Computed values

At the ωB97M-V/SMD//B3LYP-D4 with no outer waters level, the aqueous [La(C2H3O2)(H2O)8]²⁺ ion (tricapped trigonal prismatic, singlet, ligand bound by 1 carboxyl O; ligand, in any protonation state: acetate) shows a La–O(carboxyl) Wiberg bond index of 0.30, a smallest La–O(water) Wiberg bond index (WBI) of 0.23 and a La–H₂O Wiberg bond order (highest value) of 0.26.